Computed values

| Formula | Symmetry | Method | Mean distance d_avg of the 12 nearest atoms from the Pt site [Å] |
|---|---|---|---|
| CoPt | C2/m | PBE | 2.687 |
| FePt | C2/m | PBEsol | 2.685 |
| CoPtNi2 | C2/m | PBE | 2.604 |
| Co2FePt | P2/m | PBEsol | 2.578 |